[AM05] Sr2GeO4 (P21/m) (remark: doubtful: it includes the strain energy of another functional's geometry): energy of formation = -2.51 eV per atom
[r²SCAN] Ni2AgSn, (100) film, about 9 Å thick ({0001} on the underlying hexagonal axes), with Bi for the outermost Sn: work function = 4.26 eV
[PBEsol+DMFT] LiFePb2O6 (R3): largest lasting moment of a d shell in the paramagnet = 1.325 μB, largest instantaneous moment of a d shell = 1.901 μB
[GGA-PBEsol] Pd3Te2(0 1 0) slab (Ibam), film thickness 21.9 Å: work function = 4.58 eV
[rMS-RPBEl] Ca2Ni4CuGe3 (P-4m2), neutral Ni-site vacancy (site 1 of 3), supercell of 30 atoms: density of states within about 0.4 eV of the Fermi level = 0.593 states/eV per atom
[WC] SnSi2Ge3(1 1 0) slab (Cmc21), 7.9 Å film with H-terminated surfaces (remark: doubtful: it includes the strain energy of another functional's geometry): surface energy relative to the bulk and H2 molecules = 0.276 J/m²
[rev-vdW-DF2] YSc4(1 1 0) slab (I4/mmm), film thickness 4.7 Å: calculated band gap = 0.00 eV
[GGA-PBEsol] Cs2TcCl4I2 (I4/mmm): density of states within about 0.4 eV of the Fermi level = 0.854 states/eV per atom
[HSEsol] WOF3 (Cmcm), free-standing 2D crystal, 2L: work function = 5.51 eV
[r2SCAN+SOC] LaRhAsF(1 0 1) slab (P4/nmm), film thickness 7.3 Å: surface energy = 1.10 J/m²
[r²SCAN] Cu4MnNiGe2S8 (Amm2): net moment = 0.39 μB per atom
[HISS] Ga2SnI6 (R3), free-standing 2D crystal, 2L: calculated band gap = 3.15 eV